MS-PBEl gives Al6CoRu3Fe2 [Amm2] (remark: doubtful: it includes the strain energy of another functional's geometry) a formation energy from the elements of -0.59 eV atom⁻¹.
rev-vdW-DF2 gives Hf2CN [I41/amd] (remark: doubtful: it includes the strain energy of another functional's geometry) a formation energy from the elements of -1.66 eV atom⁻¹.